VReS2Se2 in P-6m2, hexagonal was studied in LDA (remark: doubtful: it includes the strain energy of another functional's geometry), where its ΔH_f equals -0.59 eV/atom. Within PBE, GeSi2O6 in C222, orthorhombic (under uniaxial strain of -1% in the [100] direction) is found to have an electron effective mass of 0.54 m₀. Within r2SCAN, Cs2Sn2BrCl5 in I4/mmm, tetragonal is found to have a ΔH_f of -1.59 eV/atom. BaPbSn2O6 in P4/mmm, tetragonal was studied in PBEsol, where its mass density equals 8.166 g/cm^3, its average distance from each atom to its closest neighbor equals 2.215 Å, its lattice parameter along the a axis equals 4.102 Å, its c equals 8.194 Å and its average of the 6 shortest interatomic distances from the Sn site equals 2.050 Å.